DFT results

crystal & symmetry & method & result \\
\hline
AlNb$_{3}$O$_{6}$ & P6$_{3}$/mcm, hexagonal & DFT-r2SCAN & heat of formation -2.7 eV atom⁻¹ \\
Cu$_{2}$MgO$_{4}$ & R$\bar{3}$m, rhombohedral & DFT-r2SCAN & atomic volume 10 Å³ per atom \\
Cs$_{2}$Cr$_{3}$ThO$_{12}$ & R32, rhombohedral & DFT-PBEsol & heat of formation -2.2 eV atom⁻¹ \\
Bi$_{2}$O$_{2}$S (bismuth oxysulfide) & Pnnm, orthorhombic & r²SCAN+rVV10 & magnetic moment per atom 0.0 Bohr magnetons per atom \\
EuCu$_{2}$F$_{8}$ & I422, tetragonal & r²SCAN+rVV10 & computed band gap 0.0 eV \\
CaSn2P2 & P63/mmc & optB86b-vdW & magnetic moment per atom 0.0 Bohr magnetons per atom \\
NbAs2 & C2/m & DFT-PBE & heat of formation -0.5 eV atom⁻¹ \\
PtIBr & Pc, monoclinic & r²SCAN+D4 & barrier height for layer gliding 5.14 meV/Å²; sliding energy barrier (higher value if there are two interlayer gaps) 5.14 meV/Å² \\
NiV$_{3}$S$_{6}$ & P$\bar{1}$, triclinic & DFT-r2SCAN & ρ 4.01 g cm⁻³; E$_{hull}$ (compound itself excluded from the hull) 36 meV/atom; cohesive energy (E$_{coh}$) 4.65 eV atom⁻¹; DOS at the Fermi level 0.41 per eV per atom \\
CaCu$_{3}$O$_{4}$ & Pm$\bar{3}$n, cubic & DFT-PBE & magnetic moment per atom 0.0 Bohr magnetons per atom \\
K$_{4}$PdSn$_{4}$ & C2/c, monoclinic & DFT-r2SCAN & atomic volume 35 Å³ per atom \\
URhPtGaSi & Cmme, orthorhombic & DFT-r2SCAN & ρ 11.77 g cm⁻³; E$_{hull}$ (compound itself excluded from the hull) 141 meV/atom; cohesive energy (E$_{coh}$) 5.62 eV atom⁻¹; DOS at the Fermi level 0.67 per eV per atom \\